Calculated properties

We ran ωB97M-V//ωB97X-D3(BJ) on the gas-phase dissociation Hf(NH2)(NMe2)3⁻ → Hf(NH2)(NMe2)2⁻ + NMe2 (remark: not checked against measurements; the ion is at best metastable) and found that its energy of dissociation at 0 K is 3.17 eV.